Relaxed structures from a DFT study of interstitial B at the C core of the basal 90° Shockley partial in SiC (P63mc)

They can include metastable forms and reference structures, such as a clean host or a free molecule. Learned potentials proposed many of the starting structures, and made any amorphous part.

The defect in the dipole's cell (BC448Si448, charge +1), relaxed in r2SCAN:
897
Lattice="19.5527 -20.1928 -1.5565 17.7566 20.1928 1.5522 0 0 12.3107" pbc="T T T"
C 17.565 -17.965 -0.019
Si 19.36 -17.343 -0.016
C 19.449 -15.45 -0.015
Si 15.938 -14.79 -0.015
Si 21.24 -14.827 -0.016
C 15.969 -12.902 -0.013
C 21.282 -12.924 -0.015
Si 14.206 -12.268 -0.012
Si 19.512 -12.289 -0.014
Si 24.853 -12.32 -0.018
C 14.205 -10.396 -0.011
C 19.522 -10.397 -0.012
C 24.866 -10.406 -0.014
Si 12.431 -9.781 -0.012
Si 17.745 -9.765 -0.011
Si 23.085 -9.762 -0.013
Si 28.432 -9.772 -0.015
C 12.415 -7.908 -0.015
C 17.725 -7.873 -0.009
C 23.078 -7.85 -0.01
C 28.44 -7.84 -0.009
Si 8.881 -7.33 -0.022
Si 14.177 -7.278 -0.01
Si 19.495 -7.243 -0.009
Si 24.859 -7.207 -0.009
Si 30.231 -7.215 -0.018
C 8.879 -5.472 -0.034
C 14.14 -5.403 -0.008
C 19.445 -5.353 -0.008
C 24.832 -5.292 -0.004
C 30.254 -5.294 -0.022
Si 5.382 -4.826 -0.025
Si 10.632 -4.837 -0.01
Si 15.886 -4.748 -0.007
Si 21.209 -4.711 -0.009
Si 32.073 -4.696 -0.014
Si 26.619 -4.629 0.028
C 5.432 -2.951 -0.035
C 10.613 -2.971 0
C 15.797 -2.857 -0.004
C 21.101 -2.813 -0.012
C 32.15 -2.787 -0.02
Si 8.874 -2.379 -0.038
Si 14.015 -2.251 -0.005
Si 3.726 -2.245 -0.014
Si 19.283 -2.2 -0.007
Si 24.654 -2.126 0.01
Si 30.367 -2.117 -0.031
C 13.859 -0.362 0.005
C 3.858 -0.347 -0.011
C 19.084 -0.313 -0.004
C 35.974 -0.306 -0.013
Si 12.067 0.256 0.023
C 26.568 -2.689 0.084
C 8.72 -0.53 0.063
Si 27.184 0.547 0.352
B 7.768 -0.513 1.422
Si 9.648 0.279 1.42
Si 25.076 0.539 1.415
C 20.215 -17.981 1.527
Si 22.028 -17.365 1.529
C 22.114 -15.469 1.525
C 16.801 -15.43 1.523
Si 23.917 -14.859 1.521
Si 18.581 -14.806 1.522
C 13.325 -12.878 1.527
C 18.621 -12.912 1.524
C 23.952 -12.946 1.522
Si 16.856 -12.278 1.525
Si 22.178 -12.3 1.524
C 11.55 -10.402 1.528
C 16.861 -10.396 1.526
C 22.192 -10.399 1.526
C 27.539 -10.417 1.524
Si 9.774 -9.796 1.527
Si 15.086 -9.772 1.528
Si 20.41 -9.765 1.527
Si 25.76 -9.764 1.525
C 9.766 -7.931 1.519
C 15.067 -7.89 1.528
C 20.395 -7.864 1.529
C 25.762 -7.839 1.529
Si 11.531 -7.311 1.524
Si 16.829 -7.256 1.53
Si 22.17 -7.231 1.529
Si 27.547 -7.199 1.534
C 6.234 -5.46 1.524
C 11.513 -5.446 1.523
C 16.782 -5.371 1.532
C 22.125 -5.334 1.531
C 27.555 -5.275 1.544
Si 8.004 -4.883 1.506
Si 13.254 -4.782 1.53
Si 18.536 -4.728 1.531
Si 23.896 -4.683 1.532
Si 29.379 -4.666 1.53
C 8.01 -3.04 1.48
C 2.858 -2.872 1.538
C 13.196 -2.895 1.535
C 18.43 -2.834 1.533
C 23.787 -2.785 1.533
C 29.447 -2.763 1.53
Si 6.264 -2.399 1.519
Si 11.434 -2.301 1.532
Si 16.629 -2.217 1.54
Si 21.951 -2.179 1.531
Si 33.101 -2.179 1.524
C 6.294 -0.516 1.523
C 1.289 -0.321 1.545
C 21.715 -0.294 1.528
C 33.334 -0.283 1.501
Si 19.914 0.33 1.538
Si 35.14 0.338 1.521
Si 29.922 0.402 1.516
C 9.018 2.121 1.487
C 3.331 2.187 1.541
C 19.74 2.221 1.54
C 24.919 2.386 1.55
Si 5.167 2.787 1.536
Si 10.789 2.793 1.535
Si 16.172 2.824 1.544
Si 21.478 2.87 1.539
Si 31.855 2.901 1.539
C 5.243 4.689 1.535
C 10.707 4.677 1.538
C 16.08 4.714 1.542
C 21.405 4.752 1.544
C 31.918 4.784 1.54
Si 7.055 5.293 1.521
Si 12.486 5.324 1.541
Si 17.847 5.358 1.542
Si 23.152 5.41 1.55
Si 28.428 5.467 1.546
C 7.078 7.218 1.532
C 12.451 7.23 1.542
C 17.804 7.252 1.543
C 23.123 7.287 1.547
C 28.427 7.329 1.543
Si 10.657 7.846 1.539
Si 16.017 7.87 1.543
Si 21.344 7.891 1.544
Si 26.653 7.926 1.549
C 10.658 9.765 1.542
C 16.007 9.764 1.543
C 21.328 9.767 1.542
C 26.644 9.785 1.542
Si 14.228 10.399 1.543
Si 19.555 10.396 1.543
Si 24.868 10.393 1.543
C 14.246 12.306 1.545
C 19.563 12.284 1.543
C 24.865 12.262 1.54
Si 16.033 12.927 1.544
Si 21.337 12.896 1.542
C 16.082 14.822 1.546
C 21.366 14.774 1.54
Si 17.877 15.447 1.545
C 17.979 17.344 1.547
Si 16.233 17.991 1.546
Si 27.656 -2.105 1.599
C 11.342 -0.409 1.564
C 16.427 -0.331 1.555
Si 3.086 0.297 1.552
Si 14.608 0.286 1.579
C 14.402 2.179 1.55
C 30.08 2.291 1.553
Si 26.666 3.001 1.596
C 26.668 4.852 1.571
C 28.15 -0.243 1.717
C 8.693 -0.54 2.724
C 8.885 -5.481 3.045
Si 8.881 -2.377 2.982
Si 24.69 -2.128 3.042
C 30.79 -0.251 3.014
C 24.423 -0.24 3
Si 22.564 0.363 3.047
Si 7.958 2.717 3.012
C 7.957 4.637 3.044
C 17.56 -17.963 3.06
Si 19.355 -17.338 3.062
C 19.445 -15.447 3.062
Si 15.947 -14.777 3.063
Si 21.237 -14.823 3.061
C 15.975 -12.894 3.065
C 21.28 -12.922 3.062
Si 14.209 -12.27 3.067
Si 19.51 -12.288 3.063
Si 24.855 -12.32 3.059
C 14.207 -10.399 3.067
C 19.521 -10.396 3.066
C 24.867 -10.406 3.064
Si 12.433 -9.785 3.065
Si 17.743 -9.766 3.067
Si 23.086 -9.763 3.065
Si 28.432 -9.77 3.066
C 12.419 -7.916 3.061
C 17.723 -7.874 3.069
C 23.078 -7.85 3.067
C 28.439 -7.839 3.073
Si 8.885 -7.337 3.059
Si 14.177 -7.279 3.066
Si 19.493 -7.244 3.068
Si 24.86 -7.208 3.068
Si 30.231 -7.215 3.075
C 14.14 -5.403 3.067
C 19.443 -5.354 3.071
C 24.835 -5.295 3.068
C 30.256 -5.295 3.082
Si 5.391 -4.82 3.076
Si 10.637 -4.841 3.059
Si 15.884 -4.746 3.072
Si 21.207 -4.712 3.069
Si 32.079 -4.703 3.072
Si 26.622 -4.632 3.073
C 10.625 -2.967 3.064
C 5.457 -2.94 3.094
C 15.79 -2.853 3.078
C 21.095 -2.817 3.07
C 32.167 -2.804 3.075
C 26.575 -2.693 3.073
Si 3.746 -2.243 3.085
Si 14.002 -2.249 3.088
Si 19.28 -2.201 3.073
Si 30.399 -2.122 3.067
C 13.757 -0.365 3.146
C 3.913 -0.347 3.105
C 19.075 -0.315 3.071
C 35.969 -0.304 3.072
Si 5.716 0.233 3.112
Si 0.471 0.321 3.089
Si 17.275 0.313 3.084
Si 32.547 0.368 3.051
C 6.068 2.119 3.054
C 11.689 2.124 3.101
C 17.089 2.205 3.08
C 22.366 2.248 3.079
C 32.699 2.258 3.073
C 27.526 2.379 3.142
Si 13.478 2.786 3.094
Si 18.839 2.846 3.077
Si 24.076 2.937 3.1
Si 34.478 2.875 3.071
Si 29.277 3.006 3.087
C 13.391 4.683 3.082
C 18.752 4.732 3.08
C 24.037 4.805 3.099
C 29.299 4.854 3.08
Si 9.764 5.278 3.074
Si 15.169 5.337 3.083
Si 20.508 5.378 3.082
Si 31.07 5.443 3.079
Si 25.786 5.454 3.105
C 9.76 7.204 3.079
C 15.128 7.239 3.082
C 20.468 7.265 3.083
C 25.773 7.317 3.091
Si 7.978 7.853 3.074
Si 13.338 7.86 3.083
Si 18.687 7.88 3.082
Si 23.996 7.911 3.086
Si 29.311 7.928 3.082
C 13.332 9.766 3.083
C 18.672 9.765 3.082
C 23.984 9.776 3.081
Si 11.552 10.412 3.082
Si 16.897 10.398 3.082
Si 22.209 10.393 3.082
C 11.564 12.337 3.084
C 16.912 12.296 3.083
C 22.209 12.27 3.081
Si 13.361 12.946 3.083
Si 18.692 12.917 3.083
Si 23.981 12.869 3.079
C 13.402 14.848 3.083
C 18.738 14.806 3.084
Si 20.522 15.425 3.084
Si 15.21 15.463 3.084
C 15.309 17.363 3.084
Si 18.88 17.976 3.09
Si 11.896 0.224 3.201
Si 27.862 0.572 3.426
Si 8.384 0.199 4.38
C 8.07 -2.999 4.541
Si 29.974 0.545 4.484
C 8.806 2.075 4.545
C 20.214 -17.977 4.597
Si 22.026 -17.357 4.6
C 22.112 -15.464 4.598
C 16.798 -15.431 4.601
Si 23.917 -14.855 4.594
Si 18.579 -14.806 4.601
C 13.323 -12.884 4.606
C 18.62 -12.911 4.603
C 23.952 -12.944 4.597
Si 16.856 -12.278 4.605
Si 22.178 -12.299 4.6
C 11.552 -10.404 4.606
C 16.86 -10.395 4.606
C 22.192 -10.398 4.603
C 27.538 -10.419 4.602
Si 9.775 -9.803 4.604
Si 15.086 -9.77 4.606
Si 20.411 -9.763 4.604
Si 25.761 -9.763 4.603
C 9.768 -7.942 4.595
C 15.065 -7.887 4.607
C 20.396 -7.862 4.607
C 25.761 -7.838 4.607
Si 11.532 -7.321 4.599
Si 16.828 -7.255 4.608
Si 22.173 -7.229 4.606
Si 27.542 -7.19 4.612
C 6.256 -5.456 4.603
C 11.516 -5.461 4.596
C 16.78 -5.371 4.61
C 22.132 -5.329 4.607
C 27.533 -5.252 4.623
Si 8.025 -4.863 4.579
Si 13.256 -4.796 4.61
Si 18.535 -4.728 4.61
Si 23.908 -4.676 4.606
Si 29.334 -4.617 4.607
C 2.864 -2.867 4.623
C 13.199 -2.914 4.619
C 18.429 -2.835 4.612
C 23.821 -2.769 4.598
C 29.33 -2.637 4.602
Si 11.428 -2.369 4.642
Si 6.38 -2.294 4.609
Si 16.631 -2.217 4.617
Si 21.964 -2.178 4.602
Si 33.111 -2.179 4.605
C 6.59 -0.4 4.649
C 1.324 -0.318 4.635
C 16.443 -0.33 4.623
C 21.721 -0.294 4.58
C 33.335 -0.283 4.602
Si 14.637 0.289 4.642
Si 19.917 0.33 4.599
Si 35.136 0.339 4.61
Si 25.124 0.393 4.593
C 3.355 2.187 4.627
C 14.422 2.182 4.625
C 19.737 2.221 4.614
C 24.964 2.287 4.629
C 30.133 2.39 4.618
Si 10.697 2.681 4.614
Si 5.2 2.772 4.62
Si 16.181 2.828 4.62
Si 21.473 2.87 4.615
Si 31.888 2.943 4.614
C 10.663 4.617 4.616
C 5.255 4.678 4.615
C 16.085 4.716 4.62
C 21.403 4.754 4.62
C 26.666 4.839 4.646
C 31.936 4.811 4.616
Si 7.064 5.286 4.601
Si 12.461 5.295 4.619
Si 17.85 5.36 4.62
Si 23.146 5.422 4.626
Si 28.428 5.457 4.629
C 7.08 7.214 4.611
C 12.44 7.214 4.619
C 17.805 7.253 4.621
C 23.12 7.295 4.624
C 28.428 7.322 4.623
Si 10.655 7.849 4.618
Si 16.018 7.871 4.62
Si 21.342 7.894 4.622
Si 26.654 7.924 4.627
C 10.658 9.767 4.62
C 16.007 9.765 4.621
C 21.327 9.769 4.621
C 26.645 9.782 4.619
Si 14.229 10.402 4.621
Si 19.555 10.398 4.621
Si 24.869 10.391 4.62
C 14.246 12.309 4.622
C 19.565 12.287 4.621
C 24.866 12.26 4.616
Si 16.034 12.928 4.622
Si 21.339 12.898 4.621
C 16.083 14.823 4.623
C 21.373 14.779 4.623
Si 17.877 15.448 4.624
C 17.979 17.346 4.63
Si 16.232 17.992 4.626
Si 27.386 -2.077 4.666
Si 3.145 0.298 4.658
Si 26.669 2.983 4.67
C 11.043 -0.541 4.848
C 26.9 -0.236 4.78
C 9.482 -0.551 5.629
Si 8.981 -2.382 6.024
C 17.562 -17.963 6.133
Si 19.356 -17.338 6.135
C 19.447 -15.446 6.138
Si 15.937 -14.79 6.141
Si 21.238 -14.822 6.137
C 15.969 -12.902 6.142
C 21.281 -12.921 6.139
Si 14.207 -12.269 6.143
Si 19.511 -12.287 6.141
Si 24.854 -12.32 6.137
C 14.206 -10.398 6.144
C 19.521 -10.396 6.143
C 24.867 -10.406 6.141
Si 12.431 -9.784 6.146
Si 17.744 -9.764 6.144
Si 23.085 -9.762 6.142
Si 28.432 -9.772 6.142
C 12.415 -7.913 6.146
C 17.724 -7.873 6.146
C 23.078 -7.85 6.145
C 28.439 -7.84 6.146
Si 8.884 -7.348 6.131
Si 14.175 -7.279 6.148
Si 19.494 -7.243 6.146
Si 24.859 -7.208 6.146
Si 30.23 -7.215 6.138
C 8.891 -5.501 6.113
C 19.445 -5.353 6.147
C 30.254 -5.295 6.133
Si 10.649 -4.886 6.149
Si 5.404 -4.806 6.139
Si 21.209 -4.711 6.146
Si 32.072 -4.696 6.141
C 5.487 -2.919 6.138
C 21.102 -2.814 6.142
C 32.148 -2.787 6.134
Si 19.285 -2.2 6.147
Si 30.365 -2.117 6.124
C 19.092 -0.313 6.147
C 24.264 -0.262 6.104
C 35.977 -0.304 6.142
C 30.627 -0.22 6.077
Si 22.507 0.356 6.13
Si 32.485 0.375 6.12
C 11.708 2.12 6.148
Si 7.961 2.712 6.122
C 7.962 4.635 6.141
C 14.138 -5.403 6.152
C 24.832 -5.292 6.151
Si 15.884 -4.747 6.151
Si 26.619 -4.63 6.183
C 10.663 -3.057 6.164
C 15.792 -2.856 6.157
C 26.568 -2.689 6.239
Si 14.008 -2.251 6.161
Si 3.778 -2.239 6.159
Si 24.655 -2.126 6.165
C 13.819 -0.362 6.175
C 4.035 -0.347 6.207
Si 12.013 0.227 6.221
Si 0.467 0.324 6.155
Si 17.284 0.314 6.156
C 6.097 2.133 6.181
C 17.092 2.206 6.159
C 22.358 2.248 6.151
C 32.687 2.259 6.15
C 27.516 2.359 6.22
Si 13.484 2.796 6.153
Si 18.842 2.846 6.157
Si 24.072 2.94 6.151
Si 34.472 2.873 6.151
Si 29.269 2.958 6.173
C 13.393 4.689 6.156
C 18.753 4.732 6.159
C 24.035 4.806 6.158
C 29.293 4.826 6.166
Si 9.764 5.277 6.151
Si 15.17 5.34 6.157
Si 20.509 5.378 6.16
Si 31.064 5.433 6.157
Si 25.786 5.451 6.178
C 9.761 7.204 6.155
C 15.129 7.241 6.158
C 20.469 7.265 6.161
C 25.773 7.316 6.168
Si 7.979 7.852 6.153
Si 13.337 7.857 6.157
Si 18.687 7.881 6.16
Si 23.997 7.91 6.164
Si 29.313 7.928 6.16
C 13.334 9.762 6.158
C 18.672 9.767 6.16
C 23.985 9.774 6.159
Si 11.554 10.407 6.16
Si 16.897 10.399 6.16
Si 22.211 10.394 6.159
C 11.57 12.326 6.163
C 16.913 12.297 6.161
C 22.215 12.273 6.158
Si 13.363 12.943 6.163
Si 18.693 12.918 6.161
Si 23.99 12.871 6.157
C 13.407 14.844 6.165
C 18.74 14.807 6.162
Si 20.524 15.43 6.164
Si 15.213 15.462 6.163
C 15.314 17.362 6.164
Si 18.888 17.978 6.173
Si 5.925 0.239 6.253
Si 27.185 0.547 6.506
Si 9.433 0.197 7.45
Si 8.026 -4.874 7.633
C 8.07 -3.029 7.56
Si 25.075 0.539 7.572
C 8.982 2.084 7.61
C 20.209 -17.979 7.673
Si 22.021 -17.358 7.673
C 22.111 -15.464 7.676
C 16.8 -15.43 7.678
Si 23.915 -14.854 7.673
Si 18.581 -14.806 7.677
C 13.325 -12.878 7.683
C 18.621 -12.911 7.68
C 23.951 -12.944 7.676
Si 16.856 -12.278 7.68
Si 22.177 -12.299 7.679
C 11.55 -10.403 7.686
C 16.861 -10.396 7.682
C 22.192 -10.398 7.681
C 27.54 -10.42 7.68
Si 9.773 -9.798 7.685
Si 15.086 -9.772 7.684
Si 20.41 -9.764 7.682
Si 25.761 -9.765 7.681
C 9.765 -7.933 7.679
C 15.067 -7.89 7.685
C 20.395 -7.864 7.684
C 25.762 -7.84 7.684
Si 11.531 -7.318 7.691
Si 16.829 -7.256 7.685
Si 22.171 -7.232 7.684
Si 27.547 -7.199 7.689
C 6.252 -5.454 7.676
C 11.513 -5.458 7.698
C 16.782 -5.371 7.688
C 22.126 -5.335 7.686
C 27.555 -5.275 7.7
Si 13.249 -4.783 7.691
Si 18.537 -4.728 7.687
Si 23.897 -4.683 7.687
Si 29.379 -4.666 7.686
C 2.866 -2.874 7.684
C 13.184 -2.894 7.702
C 18.434 -2.835 7.687
C 23.788 -2.785 7.688
C 29.446 -2.763 7.685
Si 6.37 -2.355 7.69
Si 11.412 -2.306 7.695
Si 16.635 -2.217 7.693
Si 21.953 -2.179 7.686
Si 33.098 -2.178 7.677
C 11.211 -0.419 7.75
C 1.307 -0.318 7.686
C 16.45 -0.329 7.696
C 21.718 -0.294 7.683
C 33.328 -0.282 7.653
Si 3.116 0.302 7.693
Si 14.644 0.292 7.705
Si 19.918 0.33 7.691
Si 35.133 0.339 7.67
Si 29.921 0.403 7.671
C 3.337 2.194 7.692
C 14.412 2.184 7.698
C 19.741 2.222 7.695
C 30.079 2.292 7.709
C 24.92 2.386 7.706
Si 5.174 2.793 7.692
Si 10.77 2.757 7.678
Si 16.177 2.828 7.696
Si 21.479 2.871 7.694
Si 31.855 2.901 7.695
C 5.245 4.692 7.689
C 10.696 4.657 7.69
C 16.082 4.717 7.697
C 21.406 4.753 7.699
C 31.918 4.784 7.696
C 26.668 4.852 7.726
Si 7.059 5.289 7.679
Si 12.478 5.315 7.695
Si 17.849 5.36 7.697
Si 23.152 5.41 7.705
Si 28.428 5.467 7.702
C 7.079 7.215 7.69
C 12.448 7.224 7.696
C 17.804 7.253 7.698
C 23.123 7.287 7.703
C 28.428 7.329 7.699
Si 10.656 7.845 7.696
Si 16.017 7.871 7.698
Si 21.345 7.892 7.7
Si 26.653 7.924 7.705
C 10.657 9.765 7.699
C 16.007 9.765 7.698
C 21.33 9.768 7.698
C 26.645 9.783 7.699
Si 14.228 10.399 7.699
Si 19.558 10.398 7.698
Si 24.868 10.389 7.698
C 14.246 12.306 7.701
C 19.569 12.288 7.698
C 24.866 12.255 7.695
Si 16.034 12.927 7.7
Si 21.344 12.901 7.697
C 16.083 14.821 7.701
C 21.383 14.783 7.697
Si 17.877 15.447 7.701
C 17.979 17.343 7.704
Si 16.233 17.992 7.702
Si 27.656 -2.106 7.754
Si 26.666 3.001 7.752
C 6.75 -0.525 7.911
C 28.149 -0.243 7.872
C 8.306 -0.539 8.736
Si 8.803 -2.353 9.108
C 17.56 -17.965 9.214
Si 19.355 -17.341 9.214
C 19.446 -15.449 9.216
Si 15.948 -14.778 9.219
Si 21.237 -14.824 9.216
C 15.975 -12.895 9.22
C 21.28 -12.923 9.218
Si 14.208 -12.27 9.223
Si 19.51 -12.288 9.219
Si 24.855 -12.323 9.215
C 14.206 -10.399 9.223
C 19.521 -10.397 9.221
C 24.868 -10.408 9.219
Si 12.432 -9.784 9.225
Si 17.744 -9.766 9.222
Si 23.086 -9.764 9.22
Si 28.432 -9.772 9.221
C 12.419 -7.915 9.226
C 17.725 -7.874 9.224
C 23.079 -7.851 9.223
C 28.439 -7.84 9.229
Si 8.88 -7.326 9.214
Si 14.177 -7.279 9.223
Si 19.494 -7.244 9.223
Si 24.86 -7.209 9.223
Si 30.231 -7.215 9.23
C 8.873 -5.465 9.201
C 14.141 -5.403 9.225
C 19.444 -5.354 9.225
C 24.835 -5.295 9.223
C 30.256 -5.295 9.237
Si 5.396 -4.819 9.22
Si 10.616 -4.82 9.217
Si 15.886 -4.747 9.227
Si 21.208 -4.713 9.224
Si 32.078 -4.703 9.227
Si 26.622 -4.632 9.228
C 5.47 -2.946 9.221
C 10.571 -2.93 9.221
C 15.795 -2.855 9.231
C 21.098 -2.818 9.224
C 32.166 -2.804 9.23
C 26.575 -2.693 9.229
Si 3.756 -2.25 9.219
Si 14.01 -2.245 9.237
Si 19.283 -2.201 9.227
Si 24.69 -2.128 9.198
Si 30.398 -2.123 9.223
C 3.916 -0.352 9.226
C 13.825 -0.357 9.246
C 19.081 -0.316 9.224
C 30.788 -0.252 9.169
C 35.959 -0.304 9.214
C 24.422 -0.241 9.156
Si 0.455 0.322 9.22
Si 17.284 0.314 9.232
Si 22.563 0.363 9.204
Si 32.546 0.368 9.206
C 6.053 2.126 9.214
C 11.702 2.132 9.232
C 17.091 2.206 9.234
C 22.365 2.248 9.235
C 32.699 2.258 9.228
Si 7.947 2.675 9.161
Si 13.484 2.797 9.24
Si 18.841 2.847 9.232
Si 34.477 2.875 9.226
Si 29.277 3.005 9.243
C 7.959 4.611 9.202
C 13.394 4.689 9.235
C 18.753 4.733 9.235
C 29.299 4.854 9.236
Si 9.761 5.263 9.227
Si 15.17 5.341 9.237
Si 20.509 5.379 9.237
Si 31.07 5.443 9.235
C 9.759 7.195 9.234
C 15.129 7.241 9.237
C 20.469 7.265 9.238
C 25.773 7.317 9.247
Si 7.979 7.849 9.231
Si 13.336 7.856 9.238
Si 18.687 7.881 9.236
Si 23.997 7.911 9.242
Si 29.312 7.928 9.239
C 13.332 9.763 9.239
C 18.673 9.767 9.237
C 23.985 9.775 9.238
Si 11.552 10.411 9.237
Si 16.898 10.399 9.237
Si 22.211 10.394 9.237
C 11.564 12.337 9.24
C 16.913 12.296 9.238
C 22.214 12.273 9.236
Si 13.361 12.945 9.238
Si 18.694 12.917 9.237
Si 23.988 12.872 9.232
C 13.4 14.848 9.238
C 18.741 14.806 9.238
Si 20.526 15.426 9.236
Si 15.208 15.463 9.238
C 15.304 17.363 9.236
Si 18.888 17.977 9.238
Si 5.714 0.241 9.253
Si 11.992 0.252 9.252
C 27.526 2.378 9.298
Si 24.076 2.937 9.256
C 24.037 4.805 9.254
Si 25.786 5.454 9.261
Si 27.862 0.572 9.582
Si 29.974 0.545 10.64
Si 8.011 -4.84 10.738
C 8.038 -2.964 10.713
C 21.718 -0.294 10.737
Si 8.226 0.176 10.673
Si 25.123 0.393 10.749
C 8.8 2.024 10.717
C 20.212 -17.982 10.753
Si 22.022 -17.363 10.753
C 22.112 -15.468 10.753
C 16.799 -15.433 10.757
Si 23.915 -14.856 10.751
Si 18.581 -14.809 10.757
C 13.322 -12.883 10.761
C 18.621 -12.913 10.759
C 23.951 -12.945 10.753
Si 16.857 -12.278 10.76
Si 22.178 -12.3 10.756
C 11.549 -10.402 10.762
C 16.861 -10.396 10.762
C 22.192 -10.399 10.759
C 27.539 -10.421 10.757
Si 9.773 -9.794 10.76
Si 15.087 -9.77 10.762
Si 20.411 -9.764 10.76
Si 25.761 -9.764 10.759
C 9.764 -7.929 10.753
C 15.067 -7.888 10.762
C 20.397 -7.863 10.762
C 25.761 -7.838 10.762
Si 11.527 -7.304 10.757
Si 16.83 -7.256 10.763
Si 22.173 -7.229 10.762
Si 27.543 -7.19 10.767
C 6.25 -5.455 10.755
C 11.505 -5.434 10.754
C 16.783 -5.372 10.765
C 22.132 -5.329 10.763
C 27.533 -5.252 10.778
Si 13.255 -4.79 10.763
Si 18.537 -4.729 10.764
Si 23.908 -4.676 10.761
Si 29.335 -4.617 10.763
C 2.85 -2.875 10.755
C 13.193 -2.915 10.768
C 18.433 -2.835 10.766
C 23.821 -2.769 10.754
C 29.33 -2.637 10.758
Si 6.323 -2.298 10.759
Si 11.416 -2.335 10.768
Si 16.637 -2.217 10.769
Si 21.963 -2.178 10.758
Si 33.112 -2.179 10.76
Si 27.386 -2.077 10.821
C 11.406 -0.5 10.808
C 6.436 -0.408 10.793
C 1.279 -0.32 10.758
C 16.457 -0.33 10.772
C 33.335 -0.284 10.756
Si 3.074 0.3 10.759
Si 14.659 0.293 10.775
Si 19.913 0.33 10.757
Si 35.137 0.338 10.762
C 3.336 2.188 10.767
C 14.422 2.185 10.775
C 19.735 2.221 10.771
C 24.964 2.287 10.785
C 30.133 2.39 10.774
Si 10.703 2.656 10.761
Si 5.181 2.785 10.767
Si 16.182 2.829 10.774
Si 21.472 2.87 10.771
Si 31.888 2.942 10.77
Si 26.669 2.983 10.826
C 10.66 4.6 10.769
C 5.247 4.685 10.767
C 16.086 4.717 10.774
C 21.403 4.754 10.776
C 26.666 4.839 10.802
C 31.936 4.811 10.772
Si 7.063 5.272 10.755
Si 12.459 5.289 10.772
Si 17.851 5.36 10.774
Si 23.146 5.422 10.782
Si 28.427 5.457 10.785
C 7.081 7.205 10.766
C 12.438 7.21 10.774
C 17.806 7.253 10.775
C 23.12 7.295 10.78
C 28.427 7.322 10.779
Si 10.653 7.844 10.772
Si 16.019 7.872 10.775
Si 21.343 7.895 10.777
Si 26.654 7.924 10.783
C 10.657 9.764 10.775
C 16.007 9.765 10.775
C 21.328 9.77 10.776
C 26.645 9.783 10.777
Si 14.229 10.401 10.775
Si 19.556 10.398 10.776
Si 24.869 10.392 10.775
C 14.245 12.309 10.776
C 19.566 12.286 10.776
C 24.866 12.261 10.771
Si 16.033 12.927 10.776
Si 21.341 12.898 10.775
C 16.081 14.822 10.776
C 21.376 14.776 10.774
Si 17.876 15.447 10.775
C 17.975 17.344 10.773
Si 16.228 17.992 10.774
C 26.899 -0.236 10.936
C 30.63 -0.221 12.233
C 24.261 -0.262 12.26
Si 5.645 0.244 12.301
Si 0.462 0.32 12.308
Si 17.272 0.312 12.319
Si 22.505 0.356 12.287
Si 32.489 0.374 12.277
C 6.05 2.121 12.321
C 11.711 2.133 12.305
C 17.086 2.205 12.316
C 22.357 2.248 12.307
C 32.689 2.258 12.307
Si 7.954 2.682 12.291
Si 13.491 2.8 12.308
Si 18.839 2.844 12.313
Si 24.072 2.94 12.307
Si 34.475 2.871 12.308
Si 29.269 2.958 12.329
C 7.956 4.616 12.3
C 13.396 4.691 12.312
C 18.752 4.731 12.314
C 24.035 4.806 12.314
C 29.293 4.826 12.322
Si 9.762 5.268 12.304
Si 15.173 5.341 12.311
Si 20.508 5.377 12.315
Si 31.063 5.433 12.313
Si 25.786 5.452 12.334
C 9.759 7.198 12.309
C 15.13 7.241 12.313
C 20.468 7.264 12.316
C 25.773 7.316 12.323
Si 7.978 7.85 12.306
Si 13.338 7.858 12.31
Si 18.687 7.88 12.315
Si 23.996 7.911 12.319
Si 29.311 7.93 12.316
C 13.334 9.762 12.312
C 18.672 9.765 12.315
C 23.985 9.776 12.315
Si 11.554 10.407 12.314
Si 16.897 10.398 12.315
Si 22.211 10.395 12.315
C 11.57 12.326 12.317
C 16.911 12.296 12.315
C 22.214 12.273 12.314
Si 13.363 12.943 12.317
Si 18.691 12.916 12.314
Si 23.989 12.872 12.311
C 13.407 14.844 12.319
C 18.735 14.805 12.314
Si 20.518 15.424 12.311
Si 15.213 15.462 12.317
C 15.315 17.362 12.317
Si 18.875 17.976 12.311
C 27.516 2.359 12.376
